clinopyroxene LiGe2VO6 was studied in Boltzmann equation in r²SCAN, where its wave-like tunneling fraction of the lattice thermal conductivity at 300 K from the Boltzmann transport equation with r2SCAN equals 17.00 % and its average relative linewidth ⟨Γ/ω⟩ at 300 K from the r2SCAN phonon Boltzmann equation equals 3.20 %.
Within Boltzmann equation in r²SCAN+rVV10, CaCd2ZnSe4 in I-4 is found to have a wave-like tunneling fraction of the lattice thermal conductivity at 300 K from the Boltzmann transport equation with r2SCAN of 6.00 %, a ratio of largest to smallest principal lattice thermal conductivity at 300 K from the phonon Boltzmann equation at the r²SCAN level of 1.29, a lowest principal lattice thermal conductivity at 300 K from the phonon Boltzmann equation with r2SCAN force constants of 1.63 W m⁻¹ K⁻¹, an average relative linewidth ⟨Γ/ω⟩ at 300 K from the r2SCAN phonon Boltzmann equation of 2.40 % and an average κ_lat (r2SCAN+vdW, 300 K) of 1.95 W m⁻¹ K⁻¹.
MgZn3Te4 in P-43m was studied in Boltzmann equation in r²SCAN, where its wave-like tunneling fraction of the lattice thermal conductivity at 300 K from the Boltzmann transport equation with r2SCAN equals 1.41 %, its ratio of largest to smallest principal lattice thermal conductivity at 300 K from the phonon Boltzmann equation at the r²SCAN level equals 1.00, its lowest principal lattice thermal conductivity at 300 K from the phonon Boltzmann equation with r2SCAN force constants equals 11.94 W m⁻¹ K⁻¹, its average relative linewidth ⟨Γ/ω⟩ at 300 K from the r2SCAN phonon Boltzmann equation equals 0.90 % and its avg. lattice thermal conductivity (LTC) at 300 K with the r2SCAN meta-GGA equals 11.9 W m⁻¹ K⁻¹.
TlTaTeO6 in P312 was studied in Boltzmann equation in r²SCAN, where its wave-like tunneling fraction of the lattice thermal conductivity at 300 K from the Boltzmann transport equation with r2SCAN equals 7.43 %, its ratio of largest to smallest principal lattice thermal conductivity at 300 K from the phonon Boltzmann equation at the r²SCAN level equals 6.52, its lowest principal lattice thermal conductivity at 300 K from the phonon Boltzmann equation with r2SCAN force constants equals 0.46 W m⁻¹ K⁻¹, its average relative linewidth ⟨Γ/ω⟩ at 300 K from the r2SCAN phonon Boltzmann equation equals 2.82 % and its avg. lattice thermal conductivity (LTC) at 300 K with the r2SCAN meta-GGA equals 2.1 W m⁻¹ K⁻¹.
LiSr2AlGe2 in Ibam was studied in Boltzmann equation in r²SCAN+rVV10, where its wave-like tunneling fraction of the lattice thermal conductivity at 300 K from the Boltzmann transport equation with r2SCAN equals 3.00 % and its average relative linewidth ⟨Γ/ω⟩ at 300 K from the r2SCAN phonon Boltzmann equation equals 1.10 %.
calcite-type AlBO3 in R-3c was studied in Boltzmann equation in r²SCAN, where its wave-like tunneling fraction of the lattice thermal conductivity at 300 K from the Boltzmann transport equation with r2SCAN equals 1.04 %, its ratio of largest to smallest principal lattice thermal conductivity at 300 K from the phonon Boltzmann equation at the r²SCAN level equals 1.06, its smallest principal value of the lattice thermal conductivity tensor at 300 K calculated with the r²SCAN functional equals 42.5 W m⁻¹ K⁻¹, its average relative linewidth ⟨Γ/ω⟩ at 300 K from the r2SCAN phonon Boltzmann equation equals 0.55 % and its r2SCAN BTE lattice thermal conductivity at 300 K, averaged over x, y and z equals 44.31 W m⁻¹ K⁻¹.
Within Boltzmann equation in r²SCAN, chalcopyrite MgSiAs2 is found to have a wave-like tunneling fraction of the lattice thermal conductivity at 300 K from the Boltzmann transport equation with r2SCAN of 0.59 %, a ratio of largest to smallest principal lattice thermal conductivity at 300 K from the phonon Boltzmann equation at the r²SCAN level of 1.01, a lowest principal lattice thermal conductivity at 300 K from the phonon Boltzmann equation with r2SCAN force constants of 21.06 W m⁻¹ K⁻¹, an average relative linewidth ⟨Γ/ω⟩ at 300 K from the r2SCAN phonon Boltzmann equation of 0.53 % and an avg. lattice thermal conductivity (LTC) at 300 K with the r2SCAN meta-GGA of 21.2 W m⁻¹ K⁻¹.
Within Boltzmann equation in r²SCAN+rVV10, AgZn2AlTe4 in I-42m is found to have a wave-like tunneling fraction of the lattice thermal conductivity at 300 K from the Boltzmann transport equation with r2SCAN of 2.07 %, a ratio of largest to smallest principal lattice thermal conductivity at 300 K from the phonon Boltzmann equation at the r²SCAN level of 1.10, a lowest principal lattice thermal conductivity at 300 K from the phonon Boltzmann equation with r2SCAN force constants of 4.22 W m⁻¹ K⁻¹, an average relative linewidth ⟨Γ/ω⟩ at 300 K from the r2SCAN phonon Boltzmann equation of 1.36 % and a r2SCAN BTE lattice thermal conductivity at 300 K, averaged over x, y and z of 4.50 W m⁻¹ K⁻¹.